Task: estimate the r2SCAN+rVV10 result for the (0001) surface of Ba3P2S8 in P-3m1 (ending in Ba over 3 S, from the bulk band edges).
Answer: electron affinity 2.03 eV

Task: estimate the HSE06 result for a (0 0 1) slab of Nb<sub>2</sub>RuPdSn<sub>2</sub> in I-42d (RuPd termination above Nb<sub>2</sub>Sn<sub>2</sub>, from the bulk band edges).
Answer: electron affinity 3.52 eV

Task: estimate the r²SCAN result for a (2 0 1) slab of Ag<sub>2</sub>CuF<sub>4</sub> in Cmmm (F termination above Ag<sub>2</sub>CuF<sub>2</sub>, from the bulk band edges).
Answer: electron affinity 4.88 eV

Task: estimate the HSE06 result for the (20-1) surface of Pt2SnSe6 in C2/m (ending in Se over 2 Se, from the bulk band edges).
Answer: electron affinity 4.55 eV

Task: estimate the r²SCAN result for a (1 0 -1) slab of double perovskite Sr<sub>2</sub>CaTeO<sub>6</sub> (O termination above O and O, from the bulk band edges).
Answer: electron affinity 2.22 eV

Task: estimate the r²SCAN result for a (0 0 1) slab of post-perovskite MgGeO<sub>3</sub> (O termination above Ge, from the bulk band edges).
Answer: electron affinity 4.68 eV

Q: What does HSE06 give for the (110) surface of InGaAs2 in I-42d (ending in As over InGa, from the bulk band edges)?
A: The electron affinity is 4.38 eV.

Task: estimate the r²SCAN result for the (0001) surface of K3NaP2O6F2 in P-3m1 (ending in half a plane of K over F, from the bulk band edges).
Answer: electron affinity -0.32 eV